DFT results

Sc4SbS3 [P63/mmc] | r²SCAN | bulk modulus B0: 95 GPa